Calculated properties

Q: What does LDA give for W2MoReS8 (tungsten molybdenum rhenium sulfide) (space group Imm2, #44)?
A: The DOS within ~0.4 eV of EF is 0.251 states/eV per atom.

Task: estimate the HSE12s result for Ag5In2Sn (space group Pmmm) (remark: doubtful: the k-mesh, or the interpolation on it, may be too coarse).
Answer: DOS within ~0.4 eV of EF 0.289 states/eV per atom

Q: What does optB88-vdW give for a neutral La vacancy in LaPd7 (space group Fm-3m) (32-atom cell) (remark: doubtful)?
A: The DOS within ~0.4 eV of EF is 1.203 states/eV per atom.

Q: What does SOGGA11 give for K substituting for La in CaLaSe2 (space group P4/mmm) (25% K)?
A: The DOS within ~0.4 eV of EF is 0.275 states/eV per atom.

Q: What does PBEsol give for Fe substituting for Zr in AlB2-type ZrB2 (space group P6/mmm) (1 in 8)?
A: The DOS within ~0.4 eV of EF is 0.193 states/eV per atom, the DOS spin polarization near EF is -6.80 %, the total spin moment per cell is 2.828 μB and the largest atomic spin magnetic moment is 2.559 μB.

Task: estimate the LDA result for an I substitutional on Se (ISe) in Sb3Se2 (space group R-3m, #166) (1-in-14 replacement).
Answer: DOS within ~0.4 eV of EF 0.481 states/eV per atom

Task: estimate the HSE06 result for a neutral Sr-site vacancy (VSr) in SrAg2Al5 intermetallic (space group Immm, #71) (32-site supercell).
Answer: DOS within ~0.4 eV of EF 0.257 states/eV per atom

Q: What does r2SCAN+D3(BJ) give for Te substituting for Se in Mo3VS6Se2 (space group Imm2) (1 in 4) (remark: doubtful)?
A: The DOS within ~0.4 eV of EF is 0.322 states/eV per atom.

Task: estimate the PBEsol result for a neutral interstitial Cu atom (Cu(i)) in Rb2NaRuF6 (rubidium sodium ruthenium fluoride) (space group Fm-3m, #225) (30-site supercell).
Answer: DOS within ~0.4 eV of EF 0.468 states/eV per atom, DOS spin polarization near EF -57.48 %, total spin moment per cell 2 μB and largest atomic spin magnetic moment 0.513 μB

Q: What does LDA give for Ca4Pt4Si3Ge (space group R3, #146)?
A: The DOS within ~0.4 eV of EF is 0.289 states/eV per atom.

Task: estimate the TM result for MnFePdNi intermetallic (space group P3m1, #156) (remark: doubtful).
Answer: DOS within ~0.4 eV of EF 1.047 states/eV per atom, DOS spin polarization near EF 1.12 % and largest atomic spin magnetic moment 1.985 μB

Task: estimate the r2SCAN+SOC result for TaSn2 intermetallic (space group P3112, #151).
Answer: DOS within ~0.4 eV of EF 0.395 states/eV per atom

Task: estimate the SCAN result for an In substitutional on Au (InAu) in MgAu2Sn intermetallic (space group P4/mmm, #123) (1-in-16 replacement).
Answer: DOS within ~0.4 eV of EF 0.306 states/eV per atom

Task: estimate the OFR2 result for a Sn substitutional on Sb (SnSb) in La2AsSb (space group R-3m, #166) (1-in-7 replacement).
Answer: DOS within ~0.4 eV of EF 0.329 states/eV per atom

Q: What does HSE06 give for Si substituting for C (next to 3 Nb and 3 Ta) in Hf2Ta3Nb2C7 (space group R-3m) (4.76% Si)?
A: The DOS within ~0.4 eV of EF is 0.244 states/eV per atom.

Q: What does SCAN give for Ti2PtPdGa2 intermetallic (space group P-6m2, #187)?
A: The DOS within ~0.4 eV of EF is 0.622 states/eV per atom.